Task: estimate the DFT (PBEsol) result for the (11-20) face of trigonal HfNb₂VN₄ in P3m1, no. 156 (d_slab = 5.9 Å).
Answer: density of states within about 0.2 eV of the Fermi energy 0.657 states/eV per atom, spin polarisation in the vicinity of the Fermi level 11.30 % and maximum spin magnetic moment on a single atom 0.562 μB

Q: What does DFT (PBEsol) give for the (010) surface of SnHgS2 in P-1 (10.4 Å film)?
A: The density of states within about 0.2 eV of the Fermi energy is 0.382 states/eV per atom.

Q: What does DFT (PBEsol) give for the (101) face of tetragonal SrMg₃La₂ in P4/mmm, no. 123 (d_slab = 15.1 Å)?
A: The density of states within about 0.2 eV of the Fermi energy is 1.109 states/eV per atom.

Q: What does r²SCAN+rVV10 give for a sheet of tetragonal V₃S₂ in I4/mmm, no. 139 (thickness of 3 layers)?
A: The density of states within about 0.2 eV of the Fermi energy is 0.600 states/eV per atom.